First-principles data

compound & space group & case & theory & remark & result \\
\hline
WP & I41md & (100) surface, 6.4 Å film & DFT (PBEsol) & - & average nearest-neighbor distance 2.380 Å; slab thickness between the outermost nuclei 5.091 Å; shortest interatomic distance 2.257 Å \\
Bi4Sb2STe8 & C2/m & - & DFT (PBE) & doubtful: it includes the strain energy of another functional's geometry & E$_{form}$ -0.21 eV/atom \\